orthorhombic ordered AlP0.75As0.25 (space group Amm2), neutral P-site vacancy (site 1 of 2), periodic cell with 32 atoms / LDA (remark: doubtful) / total magnetic moment per cell: 0.331 Bohr magnetons / maximum local spin moment: 0.080 Bohr magnetons
tetragonal LaOH (space group P4/nmm), N-on-O substitution, x_N = 12.5% / PBEsol / total magnetic moment per cell: 0.968 Bohr magnetons / maximum local spin moment: 0.205 Bohr magnetons
monoclinic Al6GaAs7 (space group Cm), neutral As-site vacancy (site 6 of 7), periodic cell with 42 atoms / PBE+D3 (remark: doubtful: the moment doesn't fit the electron count, so bands are partly filled on this k-mesh) / total magnetic moment per cell: 0.751 Bohr magnetons / maximum local spin moment: 0.066 Bohr magnetons
Rb4AgFeF8 (space group C2/m), neutral Ag-on-Rb antisite (site 1 of 2), 28-atom cell / PBEsol (remark: not the ground state; doubtful: the moment doesn't fit the electron count, so bands are partly filled on this k-mesh) / total magnetic moment per cell: 9.607 Bohr magnetons / maximum local spin moment: 3.767 Bohr magnetons
wurtzite AlN (space group P63mc), Zn-on-Al substitution, 1-in-24 replacement / vdW-DF-cx / total magnetic moment per cell: 0.925 Bohr magnetons / maximum local spin moment: 0.289 Bohr magnetons
rhombohedral TiMg2GeO6 (space group R3), neutral F in an interstitial position, periodic cell with 40 atoms / mBJ / total magnetic moment per cell: 1 Bohr magnetons / maximum local spin moment: 0.211 Bohr magnetons
monoclinic ordered In0.4Ga0.6As0.6Sb0.4 (space group Cm), neutral Sb on the In site (next to 1 As and 3 Sb), periodic cell with 30 atoms / HSE06 (remark: doubtful) / total magnetic moment per cell: 0.494 Bohr magnetons / maximum local spin moment: 0.061 Bohr magnetons
ScCu2GaO4 (space group P-3m1), Hg substituting for Ga, 1 in 4 / r2SCAN / total magnetic moment per cell: 1 Bohr magnetons / maximum local spin moment: 0.093 Bohr magnetons
CdCl2-type NiCl2, Se-on-Cl substitution, biaxial ε_∥ = -2% on (0001), 12.5% Se / rev-vdW-DF2 / total magnetic moment per cell: 6.979 Bohr magnetons / maximum local spin moment: 1.393 Bohr magnetons
trigonal ordered CuIn0.5Al0.5O2 (space group P-3m1), neutral In-site vacancy, periodic cell with 32 atoms / PBEsol (remark: doubtful) / total magnetic moment per cell: 2.999 Bohr magnetons
cubic PtCs2F6 (space group Fm-3m), O-on-F substitution, x_O = 4.17% / PBEsol / total magnetic moment per cell: 1.001 Bohr magnetons / maximum local spin moment: 0.494 Bohr magnetons
trigonal ordered Ga0.75Al0.25N (space group P3m1), Cd-on-Al substitution, biaxial ε_∥ = +3% on (0001), doping level 1/4 / PBEsol (remark: doubtful) / total magnetic moment per cell: 0.938 Bohr magnetons